Formula	Symmetry	Case	Functional	Remark	Result
Ge-doped wurtzite GaN with Ge on 12.5% of cation sites and charge-compensating vacancies on 4.17% of cation sites	-	fully relaxed Ga40Ge6N48 supercell, one special quasi-random structure	PBEsol	not checked against measurements	ε_⊥^S (static, E ⊥ c) 10.40; static relative permittivity ε_r along c at constant strain 11.49
F-terminated amorphous Al2O3 (7.2 F nm⁻²)	-	F atom (bonded to Al of the surface; one of 2 alike) of reacted NF3 (split into NO (with O from the slab, with no bond to the surface) and 3 × F (on Al)), surface concentration Γ = 0.90 nm⁻²	PBEsol ΔSCF on r²SCAN+rVV10 geometries	not checked against measurements; one small patch, and a learned potential made the glass; the surface is metastable, as it has a lower form; other products may be lower; less sure, as electrons probably drifted into a level that the hole pulls down	F 1s BE shift (reference: F attached to N in NF3 vapor) -2.98 eV
ScBr3 + N2H4 → Sc(NH2NH)Br2 + HBr (gas-phase protonolysis)	-	-	collision-limit rate theory on PW6B95-D3(BJ)//ωB97X-D3(BJ)	the same calculation in ωB97M-V missed its lab check on rates; no saddle was found, and the real rate may be far lower; the pair may be trapped as a complex; a second search found a slower path, over a saddle	log10 of an upper limit on the rate constant (cm³ molecule⁻¹ s⁻¹) at 100 °C in the high-pressure limit -12.7; log10 of an upper limit on the rate constant (cm³ molecule⁻¹ s⁻¹) at 200 °C in the high-pressure limit -12.0; log10 of an upper limit on the rate constant (cm³ molecule⁻¹ s⁻¹) at 300 °C in the high-pressure limit -11.6; log10 of an upper limit on the rate constant (cm³ molecule⁻¹ s⁻¹) at 400 °C in the high-pressure limit -11.2
gas-phase reaction CoCp(CO) + C6H5OH → CoH(OC6H5)Cp(CO)	-	second reactant: a molecular model of a phenolic hydroxyl; surface modeled: an oxidised carbon mask, or a resist	ωB97M-V//ωB97X-D3(BJ)	-	Eckart tunneling correction factor for the highest transition state on the singlet pathway at 100 °C 2.9; Eckart tunneling correction factor for the highest transition state on the singlet pathway at 200 °C 1.9; Eckart tunneling correction factor for the highest transition state on the singlet pathway at 300 °C 1.5; Eckart tunneling correction factor for the highest transition state on the singlet pathway at 400 °C 1.4
bare Mo(110) surface relative to amorphous SiO2 with 4.1 OH nm⁻²	-	initial uptake of tricarbonyl(cycloheptatriene)molybdenum after the inhibitor butylphosphonic acid (100 Pa; a full layer wherever it stays), precursor partial pressure 10 Pa	transition-state theory on r²SCAN+rVV10 (no better than guessing on published processes)	this method missed its lab check on sticking probabilities; first steps on ideal surfaces, not a film's selectivity; one patch of a glass that a learned potential made; the slab has a lower form; this approach missed its lab check on selectivity; uptake on Mo(110) is rough; uptake on SiO2 is rough	log10 of the uptake rate ratio of Mo(110) to SiO2 at 150 °C -55.0; log10 of the uptake rate ratio of Mo(110) to SiO2 at 250 °C -45.4; log10 of the uptake rate ratio of Mo(110) to SiO2 at 350 °C -38.8
bare ruthenium(0001)	-	(tert-butylimido)tris(dimethylamido)tantalum adsorbed on a full inhibitor layer of aniline (bound by aniline → C6H6N* + ½ H2; 1.9 per nm²), less one molecule per cell,, supercell area of 1.57 nm²	r²SCAN+rVV10	not checked against measurements	molecular ΔE_ads (negative for binding) -3.08 eV
Cu	Fm-3m	W impurity on the (100) surface, surface: vicinal (9 -1 1) (no reconstruction), step-edge direction: [011], terrace width: 11.4 Å, coverage: 1 W per 7.6 Å of step, W site: terrace adatom	RPBE on rescaled PBEsol geometries	relaxed with another moment than this method's	W site moment, m(W) 2.4 μ_B
H2S on β-Si3N4(0001) with 6.0 F and 6.0 NH per nm²	-	non-dissociative adsorption, θ = 0.67 nm⁻²	rev-vdW-DF2//r²SCAN+rVV10	not checked against measurements	adsorption energy E_ads (negative = exothermic) -0.27 eV
free-standing (111) slab of polar orthorhombic (Pca21) HfO2 with 6 cation layers	-	polar c axis, 1×2 supercell, 2 OH⁻ adsorbed on the positive surface and as many H⁺ on the negative surface per 90 Å² cell	r²SCAN+rVV10	not checked against measurements	relative change in interlayer spacing from the bulk value for cation layers 1 and 2 (layer 1 at the positive face of the polarisation) -0.3 %; relative change in interlayer spacing from the bulk value for cation layers 2 and 3 (layer 1 at the positive face of the polarisation) -0.1 %; relative change in interlayer spacing from the bulk value for cation layers 3 and 4 (layer 1 at the positive face of the polarisation) -0.1 %; relative change in interlayer spacing from the bulk value for cation layers 4 and 5 (layer 1 at the positive face of the polarisation) 0.1 %; relative change in interlayer spacing from the bulk value for cation layers 5 and 6 (layer 1 at the positive face of the polarisation) -0.4 %
bare amorphous InGaZnO4	-	surface In atom (bonded to 4 O; 0.7 Å below the adsorbate-free surface's top heavy atom) beside reacted GaEt3 (split into C4H10Ga (on O) and C2H5 (on Ga)), coverage 0.86 per nm²	r²SCAN ΔSCF on r²SCAN+rVV10 geometries	its lab check passed, but had no case like this; one small patch, and a learned potential made the glass; other products may be lower	In 3d5/2 relative binding energy (substrate line set to zero) 0.27 eV; initial-state In 3d5/2 chemical shift referenced to the substrate signal 0.22 eV; screening component of the substrate-referenced indium 3d5/2 binding-energy shift 0.05 eV
pristine TiN(100)	-	bis(tert-butylimido)bis(dimethylamido)molybdenum adsorbed on a full inhibitor layer of pyridine (bound by pyridine → C5H4N* + ½ H2; 4.5 per nm²), supercell area of 1.78 nm²	r²SCAN+rVV10	not checked against measurements	molecular ΔE_ads (negative for binding) -0.71 eV
w-AlN with 41.7% Sc on the cation sublattice, ordered as complete columns parallel to c	-	σ = 0, Al28Sc20N48 supercell	r2SCAN	-	lattice parameter a 3.310 Å; lattice constant c 4.984 Å
wurtzite AlN with Y on 16.7% of the cation sites	-	(0001) film at 0% biaxial strain, one quasi-random Al40Y8N48 cell	r²SCAN+rVV10	this method missed its lab check	electromechanical coupling factor kt² 9.9 %
coherent epitaxial V film on Au(100)	-	-	rev-vdW-DF2	the same calculation in r2SCAN+rVV10 missed its lab check on wetting; a layer relaxed to another structure in this method	ΔE_f (ML 2) per atom vs. unstrained bulk metal -0.30 eV; ΔE_f (ML 3) per atom vs. unstrained bulk metal -0.19 eV
initially unpassivated InP(110) with hydrogen adsorbed to an areal density of 5.4 atoms/nm²	-	reaction 1/2 H2(g) → H(surface), cell area 1.47 nm²	HSE06//r²SCAN+rVV10	r2SCAN+rVV10 missed its lab check on metals	avg. reaction energy, zero to current coverage -0.21 eV; interval-averaged reaction energy (coverage from 4.1/nm² to the current coverage) -0.23 eV
MgO	-	Hg-for-Mg substitution, lowest-energy configuration for each charge state	DD-r²SCAN	the supercell may bias an open shell's anisotropy; not checked against measurements	∂E^f/∂ε_biax, (001) plane, tensile ε > 0, q = +2, E_F = VBM -169 meV/%; dE_f/dε (uniaxial stress ∥ [110], tensile ε > 0, q = +2, E_F = E_VBM) -79 meV/%